Simulation summary

Task: estimate the r²SCAN-D4/SMD//B3LYP-D4 result for the cleavage of the Si-N bond in Si(NH₂)(OH)₂-NHSiH₃ (Si3N4 cluster model) by aqueous HF in the presence of H₃PO₄ (3 extra explicit H2O, [preassociated etchant] = 1 M, associative mechanism) (remark: this method missed its lab check; the change with temperature is unreliable; probably overstates the barrier, as another protonated group would leave first; ωB97M-V's Si-N barriers are far below those from measured etch rates).
Answer: decadic logarithm of the Eyring–Polanyi rate per bond in s⁻¹ at 80 °C with the pre-formed etchant complex at 1 mol dm⁻³ 5.0 and decadic logarithm of the Eyring–Polanyi rate per bond in s⁻¹ at 160 °C with the pre-formed etchant complex at 1 mol dm⁻³ 6.7